Simulation summary

WSi2O6 [C2/c]; HSE06 hybrid DFT; theoretical minimum direct energy gap: 1.72 eV
La₂Mg₄NiRh [Amm2]; r2SCAN meta-GGA; G: 19.1 GPa; Young's modulus of elasticity: 51.2 GPa; Poisson's ratio (μ): 0.34; density ρ: 4.91 g cm⁻³; bulk modulus B: 54.1 GPa; universal anisotropy factor AU: 5.3
GdCCl [C2/m]; r²SCAN+rVV10; occupied Cl 3p band center relative to the Fermi level: -5.09 eV
Na₂MnSe₂ [Ibam]; r²SCAN+rVV10; mean atomic volume: 23.5 Å³/atom
CdFeI₄ [I4̄]; r²SCAN+U+rVV10; energy offset ΔE to the next same-spin valence band: 0.04 eV
YScO₂Se [P2₁/m]; r²SCAN with spin–orbit coupling; valence-band spin-splitting energy: 0.00 meV; spin-splitting coefficient αVB: 0.00 eV Å; CB spin splitting: 0.00 meV; coefficient α of the linear-in-k spin splitting in the conduction band: 0.00 eV Å
PbVO₂(SeO₃)F [Pbca]; HSE06 hybrid DFT; theoretical minimum direct energy gap: 4.05 eV; theoretical band gap including spin-orbit coupling: 4.00 eV; theoretical smallest same-k valence-to-conduction gap with SOC: 4.00 eV [experimental value: PbVO2(SeO3)F (orthorhombic): band gap 2.69 eV]
ZnMnGa4S8 [C2]; r2SCAN meta-GGA; conduction-band density-of-states effective mass: 0.35 m_0; 300 K effective density of conduction-band states NC: 5.2e+18 per cm³; ΔE to next CB (same spin): 0.34 eV; effective mass of a hole (m*h): 4.2 m_0; hole DOS effective mass: 4.2 m_0; VB effective density of states at 300 K: 2.1e+20 per cm³